{"compound": "bare α-Al2O3(0001)", "system": "surface Al atom (bonded to 3 O, and to Cl of the adsorbate; 0.4 Å above the adsorbate-free surface's top heavy atom; one of 3 alike) beside intact adsorbed HfCl4, coverage 0.73 per nm²", "method": "r2SCAN ΔSCF on r2SCAN+rVV10 geometries", "remark": "its lab check passed, but had no case like this; its calibration, in a metal, may not carry over; at best metastable, as a reacted form is lower", "Al 2p3/2 XPS peak position on a binding-energy scale zeroed at the adsorbate-free surface's vacuum level and calibrated with one measured line [eV]": 79.11}